{"compound": "trigonal SrMg₂Bi₂(0001)/tetragonal PrOCl(001) junction", "method": "r²SCAN+rVV10", "work of separation [J/m^2]": 0.395, "shortest nearest-neighbour distance across the interface [Å]": 2.57, "dipole potential step across the interface [eV]": 0.418}
{"compound": "Pbcn W2C(101) on R-3m LaSb5O12(10-11)", "method": "r²SCAN+rVV10", "remark": "this method failed a lab check: work of separation", "work of separation [J/m^2]": 2.75}
{"compound": "rhombohedral ZnGeO₃(0001)/monoclinic In₂Ge₂O₇(010) junction", "method": "r²SCAN+rVV10", "work of separation [J/m^2]": 1.52, "shortest nearest-neighbour distance across the interface [Å]": 1.91, "dipole potential step across the interface [eV]": -0.671}
{"compound": "Pt3Sn(111) on SrO-ended SrTiO3(001) (cubic perovskite structure)", "method": "r²SCAN+rVV10 with HSE06 band edges", "Schottky barrier height for electrons [eV]": 1.27}